Computed values

r2SCAN, for the best-conducting or the mean polarisation predicts that BaPtIn2 in Cmcm has a lowest plasmon energy for the most conductive or the average polarisation of 10.32 eV.